First-principles data

Task: estimate the LDA+U result for a nanosheet of Mn2MgO8 (space group P-3m1, No. 164) (3 layers) (remark: doubtful).
Answer: harmonic mean of the directional hole effective masses 2.187 m₀

Task: estimate the DFT (r2SCAN) result for ordered Ba1.5Sr1.5TaN3 (space group Pm, No. 6) (remark: doubtful).
Answer: harmonic mean of the directional hole effective masses 1.565 m₀